| Compound | Space group | Case | Theory | Result |
|---|---|---|---|---|
| nickel gallium arsenide (Ni5GaAs2) | Immm | - | DFT (r2SCAN) | energy of formation -0.27 eV/atom |
| ruthenium antimonide (RuSb) | Pnma | - | DFT (PBEsol) | net moment 0.00 μB/atom |
| barium strontium zinc oxide (Ba7SrZn16O24) | Fmmm | - | r2SCANh | volume 13.1 Å³/atom |
| potassium tin selenide (K2SnSe3) | P-1 | - | DD-r2SCANH with spin-orbit coupling | excess of the least direct gap over the band gap by DD-r2SCANH 0.00 eV |
| Ba2PI | R-3m | - | DFT (r2SCAN) | volume 40.8 Å³/atom |
| tetragonal CdP2 | - | - | r2SCAN, without spin-orbit coupling, over all directions | mean electron mass 0.63 m_e |
| potassium lutetium magnesium selenide (KLuMgSe3) | Cmcm | - | an estimate of Ce³⁺'s light (r2SCAN+U ΔSCF and a learned potential's force constants) | estimated Stokes shift of Ce³⁺ 0.12 eV; estimated width of each of Ce³⁺'s two emission bands at 300 K 132 meV |
| Hf3C2N | P-3m1 | - | DFT (r2SCAN) | density 13.00 g/cm³; energy above competing phases 7 meV/atom; cohesive energy 7.99 eV/atom; states at Fermi level 0.15 per eV per atom |
| NdMgGa | P-62m | (0001) surface | the study of adsorption in HSE06 (starting from r2SCAN's structures) | adsorption energy of Cl by HSE06 -3.405 eV |
| ThCo2Ni3 intermetallic | Cmmm | - | revTPSS | energy of formation -0.26 eV/atom |
| YCu6Ga6 intermetallic | Immm | - | DFT (r2SCAN) | bulk modulus 120 GPa |
| WIr2 | Pnma | - | DFT (r2SCAN) | bulk modulus 370 GPa |
| Co13Ir2 intermetallic | P-1 | - | DFT (r2SCAN) | largest atomic moment 2.02 μB; magnetisation 1.78 T; size of the spin polarisation at Fermi level 60 %; lead of parallel spins over the best other order 55 meV per magnetic atom |
| Sr4Mg4Co3Sn(PO4)8 | P1 | - | r2SCAN+U | volume 12.1 Å³/atom |
| yttrium copper telluride (Y4CuTe3) | R-3m | - | r2SCAN+rVV10 | volume 27.6 Å³/atom |
| Ca7Ge6 | Pnma | - | DFT (r2SCAN) | energy of formation -0.73 eV/atom |